Task: estimate the r2SCAN result for In at the Σ11 (113)[1-10] symmetric tilt grain boundary in bcc Mo (substituting for Mo 2.7 Å from the boundary plane, one solute atom per 0.99 nm²) (remark: this method missed its lab check).
Answer: impurity segregation energy with respect to the substitutional position in bulk Mo (negative = attractive) -0.55 eV

Q: What does RPBE give for Mn segregant at the N-terminated Mo(110)/WC-type TaN(0001) coincidence interface (one solute atom per 1.05 nm², matched at 15:14 surface cells, rotated by 0.4°, TaN strained by 1.4% and -0.7%) (remark: not checked against measurements; an idealized interface, with no sites tried inside the TaN)?
A: The ΔE_seg for the most stable segregation site, bulk Mo substitutional reference (negative = attractive) is -0.19 eV.

Q: What does r2SCAN give for Zr segregant at the coincidence interface between Mo(110) and β-Si3N4(0001) (substituting on the most compressed Mo site, one solute atom per 1.05 nm², matched at 15:2 surface cells, rotated by 19.5°, Si3N4 strained by 3.6% and 1.5%) (remark: not checked against measurements; an idealized interface, with no sites tried inside the Si3N4)?
A: The impurity segregation energy with respect to the substitutional position in bulk Mo (negative = attractive) is -1.13 eV.

Q: What does r2SCAN give for Sn at the Mo(110)/Si-terminated 3C-SiC(111) coincidence interface (substituting on the most open Mo site, one solute atom per 0.84 nm², matched at 6:5 surface cells, rotated by 19.5°, SiC strained by 2.3% and 0.2%) (remark: not checked against measurements; an idealized interface, with no sites tried inside the SiC)?
A: The impurity segregation energy with respect to the substitutional position in bulk Mo (negative = attractive) is 0.39 eV.

Q: What does PBEsol give for Pd segregant at the O-terminated Mo(110)/SiO2(0001) coincidence interface (SiO2 as α-quartz) (one solute atom per 1.19 nm², matched at 17:6 surface cells, rotated by 4.7°, SiO2 strained by -0.9% and -4.3%) (remark: not checked against measurements; an idealized interface, with no sites tried inside the SiO2; the partner has distorted)?
A: The ΔE_seg for the most stable segregation site, bulk Mo substitutional reference (negative = attractive) is -1.67 eV.

Q: What does RPBE give for sulfur segregated at the Mo(110)∥N-terminated wz-AlN(000-1) coincidence interface (one solute atom per 0.84 nm², matched at 6:5 surface cells, rotated by 19.5°, AlN strained by 1.4% and -0.6%) (remark: not checked against measurements; an idealized interface, with no sites tried inside the AlN)?
A: The ΔE_seg for the most stable segregation site, bulk Mo substitutional reference (negative = attractive) is -2.29 eV.

Task: estimate the r2SCAN result for Sn at the coincidence interface of Mo(110) with Ru(0001) (substituting for Mo 1.2 Å from the interface plane, one solute atom per 1.05 nm², matched at 15:16 surface cells, rotated by 24.7°, Ru strained by 3% and 0.9%) (remark: not checked against measurements; an idealized interface, with no sites tried inside the Ru).
Answer: impurity segregation energy with respect to the substitutional position in bulk Mo (negative = attractive) -0.44 eV

Task: estimate the r2SCAN result for Re segregated to the coincidence interface between Mo(110) and Ti(0001) (most stable interstitial site that displaces no host atom, one solute atom per 1.05 nm², matched at 15:14 surface cells, rotated by 0.4°, Ti strained by 1.4% and -0.6%) (remark: not checked against measurements; an idealized interface, with no sites tried inside the Ti; the partner has distorted; a lower, rearranged form isn't counted; may depend strongly on the coverage).
Answer: impurity segregation energy with respect to the substitutional position in bulk Mo (negative = attractive) -1.52 eV

Task: estimate the r2SCAN result for Mn at the Mo/TiN coincidence phase boundary, (110) plane of Mo against the N-terminated (111) plane of TiN (substituting on the most compressed Mo site, one solute atom per 0.98 nm², matched at 14:13 surface cells, rotated by 0.8°, TiN strained by 0.2% and -2.7%) (remark: not checked against measurements; an idealized interface, with no sites tried inside the TiN).
Answer: impurity segregation energy with respect to the substitutional position in bulk Mo (negative = attractive) -0.04 eV

Q: What does r2SCAN give for interfacial Y in the Mo(110)/Al2O3(0001) coincidence interface (alpha polymorph of Al2O3, Al-terminated) (most stable interstitial site, one solute atom per 0.77 nm², matched at 11:4 surface cells, rotated by 7.1°, Al2O3 strained by 2.4% and -3.9%) (remark: not checked against measurements; an idealized interface, with no sites tried inside the Al2O3; the cell's two interfaces act on each other across the thin layer)?
A: The impurity segregation energy with respect to the substitutional position in bulk Mo (negative = attractive) is -2.30 eV.